DFT results

formula & symmetry & functional & heat of formation [eV per atom] \\
\hline
Ca6Ni8Cu8Si7H & #225 & r²SCAN & -0.40 \\
GeTa4O12 & I-4 & r²SCAN & -2.86 \\
NaTlCd2Te4 & I-42m & r2SCAN+rVV10 & -0.48 \\
NaAlSiTeSe2S & #1 & r2SCAN+rVV10 & -0.86 \\
Ca3Cd(O2)4 & #148 & HSE & -1.59 \\
MnTaW6Se16 & #38 & r²SCAN & -0.62 \\
YIrO5 & C2/c & r²SCAN & -1.68 \\
Sc39N34 & P-3m1 & r²SCAN & -2.03 \\
Ca3MgCdO5 & P3m1 & r²SCAN & -2.65 \\
ScZrGe2 & Amm2 & r2SCAN+rVV10 & -0.91 \\
inverse perovskite Ba3PbO & #221 & r2SCAN+rVV10 & -1.65 \\
chalcopyrite zinc tin nitride & #122 & r²SCAN & -0.08 \\
In2TiO3 & #62 & r²SCAN & -2.07 \\
BiIn2Te4 & #87 & r2SCAN+rVV10 & -0.30 \\
skutterudite Co2Ge3Te3 & R-3 & rev-vdW-DF2 & -0.22 \\
LiSn4Se4S4 & #216 & r²SCAN & -0.59 \\
B4As3S4 & #147 & r2SCAN+rVV10 & -0.34 \\
Lu3Y3MoAs2 & #189 & GGA-PBEsol & -0.68 \\
Ca2Ge3 & #11 & r²SCAN & -0.63 \\
Pt4CuAl & #11 & r²SCAN & -0.52 \\
MoNi10B3 & #225 & r²SCAN & -0.18 \\
BaSm2PdO5 & #127 & r²SCAN & -2.92 \\
KAl5Sb4Te2 & I-4m2 & r2SCAN+rVV10 & -0.45 \\
lithium nitride hydride & #88 & HSE & -0.40 \\